First-principles data

Within AFQMC on cohesion (against r2SCAN), NaCaP in F-43m is found to have an AFQMC correction to the cohesive energy of -0.09 eV atom⁻¹.
Ag2GaAlS4 in I-4 was studied in AFQMC on cohesion (against r2SCAN), where its AFQMC correction to the cohesive energy equals 0.07 eV atom⁻¹.
Cu2MgSnTe4 in I-42m was studied in AFQMC on cohesion (against r2SCAN+rVV10), where its AFQMC correction to the cohesive energy equals -0.19 eV atom⁻¹.
Te2O5 in P21 was studied in AFQMC on cohesion (against r2SCAN), where its AFQMC correction to the cohesive energy equals -0.08 eV atom⁻¹.